## reduced-density amorphous InGaZnO₄ (ρ = 5.24 g cm⁻³), O atom (bonded to 3 In and 1 Zn; 2.54 Å from the defect) at an O vacancy (charge 0; the missing O was bonded to 2 In and 2 Zn; nearest metals In at 1.7 Å, Zn at 1.9 Å, In at 2.1 Å, Zn at 2.1 Å and Ga at 3.4 Å)
DFT (r2SCAN) results
remark: not checked against measurements; a learned potential made the glass; with the core hole its sign may differ
O 1s binding energy shift without final-state effects, relative to the O average in the defect-free film: 0.23 eV
initial-state oxygen 1s core-electron binding energy minus that of the same atom without the defect: 0.39 eV